DFT results

1. (111) face of bare gold, ordered monolayer of the thiol C10H5F17S (R-SH → RS* + ½ H2, R = 1H,1H,2H,2H-perfluorodecyl), 2.75 molecules per nm², 1 per cell: rev-vdW-DF2 (remark: without the metal adatoms that real thiolates bind; without the herringbone reconstruction) number of gauche defects in the chains 0 per cell, mean number of adsorbate–substrate bonds 2 per molecule, average S(molecule)–Au(surface) bond distance 2.47 Å
2. IrAl(110), Al/Ir-terminated: CH* → C* + H*: r²SCAN+rVV10//rev-vdW-DF2 (remark: the same calculation in rev-vdW-DF2 missed its lab check; the surface itself rearranges) activation energy (E_a) relative to the adsorbed reactant state 1.48 eV
3. low-density amorphous InGaZnO4 (5.24 g/cm³), metal with a share of the trapped electrons at interstitial H (charge -1; with two electrons trapped on metals): LAK ΔSCF on r²SCAN geometries (remark: not checked against measurements; a learned potential made the glass; without the cell's charged background, about 0.2 eV higher per unit of positive charge; some sites may ionize in a larger cell; most sites include a lasting rearrangement of the glass; most sites are probably less stable than at charge +1) Zn 2p XPS binding-energy shift from the element's average in the defect-free film (mean over 4 Zn-occupied sites) 0.09 eV, minimum Zn 2p core-level binding-energy shift over 4 Zn sites (relative to the Zn mean in the defect-free film) -0.21 eV, highest zinc 2p binding-energy shift among the 4 sites occupied by zinc, with that element's mean in the defect-free film taken as zero 0.61 eV
4. gaseous LuH⁺, doublet, cation of: lutetium monohydride: ωB97X-D3(BJ) r(Lu-H) 1.836 Å
5. isolated Ru adatom on a pseudomorphic Ir monolayer on Rh(111): transition-state theory on r²SCAN+rVV10 with PBEsol's prefactor (remark: not checked against measurements; the program warned about an electronic state; functionals disagree on its spin; the slab's magnetism may be an artefact; the added element's arrangement is assumed) k_hop per path along the easiest direction (T = 25 °C) 3.9e+08 s⁻¹, k_hop per path along the easiest direction (T = 100 °C) 2.4e+09 s⁻¹, k_hop per path along the easiest direction (T = 250 °C) 2e+10 s⁻¹, k_hop per path along the easiest direction (T = 400 °C) 6.2e+10 s⁻¹
6. YRh3B2 [#191], r2SCAN structure: HSE06 + Boltzmann transport with a constant mean free path (remark: the same calculation in r2SCAN missed its lab check; so anisotropic that a polycrystal's value can lie far from the mean) single-band carrier concentration at 295 K from the absolute value of the mean R_H 1.78 ×10²² cm⁻³, carrier Hall mobility normalised to a mean free path of 1 nm at 295 K 2.83 cm2/V·s
7. hydroxylated α-Al2O3(0001) with a bridging OH density of 15.3 nm⁻², band of the bend of OH bonded to two Al (the highest in wavenumber of 3 such; one mode per cell) at the reacting site after the step O-H* + SiMe3Cl → O-SiMe3* + HCl, 1.4 nm² cell: PBEsol (remark: not checked against measurements; the product may have lower forms) absolute IR intensity A per cell (E-field perpendicular to the surface) 7.8 km/mol
8. clean TiN(100), reaction imidazole → C3H3N2* + H* (by C-H scission, with the H going to the surface's N), 1.16 nm² cell: rev-vdW-DF2//r²SCAN+rVV10 (remark: r2SCAN+rVV10 missed its lab check on barriers; its electronic state is in doubt) activation barrier relative to the adsorbed state 1.15 eV, ΔE_TS (vs. separated reactants) 0.12 eV
9. amorphous phase of SiO2, reaction Si-O + HF → Si-F + H-O of one molecule with one Si-O bond, at one 1.62 Å bond picked for a low transition state, with the attacked Si bonded to 4 O, and the leaving O to 2 Si at an angle of 128° to the bond, with the molecule beside it, before it reacts: r²SCAN+rVV10 (remark: a learned potential made the glass) leaving-group distance d(Si–O_lg) at the attacked Si 1.62 Å, Si–F distance (attacked atom to the molecule's F) 2.96 Å, d(F_molecule–H_transferred) 0.95 Å, internuclear distance r from the migrating H to the leaving-group O 3.68 Å
10. w-AlN, C incorporated on the Al sublattice, charge +1, no free-carrier scattering, 1e20 defects/cm³: PBEsol (partly with r²SCAN force constants) + T-matrix and Boltzmann transport (remark: the same calculation in r2SCAN missed its lab check on dopants that give free carriers; the defect's scattering is probably a little low) in-plane (⊥ c) lattice thermal conductivity at 300 K 224 W/(m·K), κ_L ∥ c at 300 K 203 W/(m·K)
11. CHCCHCHCHC* dissociation to CCHCHCHC* + CH* over the Ru/Si-terminated CsCl-type RuSi(110) slab: rev-vdW-DF2 (remark: not checked against measurements) reaction energy at infinite separation of the adsorbed species 0.52 eV
12. layered hexagonal GaN alloyed with La (25% of the cation sublattice), flat layers imposed, stress-free, one quasi-random Ga36La12N48 cell: r²SCAN+rVV10 average QTAIM atomic charge of Ga 1.60 e, average QTAIM atomic charge of La 1.86 e, average QTAIM atomic charge of N -1.67 e
13. loss of one H atom from adsorbed CH3C(O)CHCHCHCH to the Ru(0001) surface, leaving CH3C(O)CHCHCHC* and H*: harmonic transition-state theory on rev-vdW-DF2 (remark: this method missed its lab check on barriers) log10 of the forward rate constant in s⁻¹ at 200 °C 11.2, log10 of the forward rate constant in s⁻¹ at 300 °C 11.5, log10 of the forward rate constant in s⁻¹ at 400 °C 11.7, log10 of the reverse rate coefficient in s⁻¹ per surface site at 300 °C, for unit coverages of the reacting species 8.3
14. 4H-SiC(000-1) with H on all other sites, reaction C2H4(g) → C2H4* (addition to dangling bonds; one C atom bonds to each site) at two neighbouring top atoms (bare C and bare C), 0.98 nm² cell: ωB97M-V//r²SCAN+rVV10 (remark: r2SCAN+rVV10 missed its lab check on barriers; a spin crossing wasn't calculated; a structure isn't fully relaxed; its electronic state is in doubt) E_a from the adsorbed state 0.07 eV, maximum uphill energy along the reaction pathway, from any state to any later one 0.07 eV
15. amorphous HfO2 with 6.7 OH per nm², reaction Ru(tmm)(CO)3 → Ru(tmm)(CO)2* + CO (Ru(tmm)(CO)3 = tricarbonyl(trimethylenemethane)ruthenium) at a full inhibitor layer of (dimethylamino)trimethylsilane (bound by SiMe3(NMe2) + H* → SiC3H9* + C2H7N; 2.5 per nm²), 1.19 nm² cell, gas at 10 Pa: transition-state theory on HSE06-D3(BJ)//r²SCAN+rVV10 (remark: not checked against measurements; a higher saddle may lie on the way; an unconfirmed saddle; one patch of a glass that a learned potential made; with estimated vibrations) Arrhenius activation energy referenced to the adsorbed state at 250 °C 3.08 eV, base-10 logarithm of the unimolecular rate constant from the adsorbed state in s⁻¹ at 250 °C -16.5, log10(k_rev/s⁻¹) at 250 °C 6.4, log10 of the reaction probability per impingement at T = 250 °C -27.7
16. Ir [#225], freestanding 1.33-nm-thick (111)-oriented thin film, 6 atomic layers: PBEsol on rescaled r²SCAN geometries (remark: this method missed its lab check on elements' work functions) work function 5.66 eV